r2SCAN+rVV10 predicts that the band of the rock of SiH2 bonded to C and Ge (mixed with the rock of CH3 bonded to Si; one mode per cell) at the reacting site after the step SiH3CH3(g) → SiH2CH3* + H* (at neighbouring atoms of two dimers in one row (bare Si and bare Ge)) on (2×1) reconstruction of clean Si(001) (slab model with a cell area of 2.4 nm²) (remark: not checked against measurements; this method's intensities are noisy on Si and Ge, and weak ones by twofold or more; the product may have lower forms) has an integrated IR absorption intensity per cell, polarised along the surface normal of 0.5 km/mol.

r2SCAN+rVV10 predicts that the band of the umbrella of CH3 bonded to Si (3 modes per cell) at the reacting site after the step N-H* + SiMe3(NMe2) → N-SiMe3* + HNMe2 on α-cristobalite SiO2(101) with 4.9 NH2 per nm² (1.6 nm² cell) (remark: not checked against measurements; one of several forms of this termination; the product may have lower forms) has an integrated IR absorption intensity per cell, polarised along the surface normal of 25 km/mol.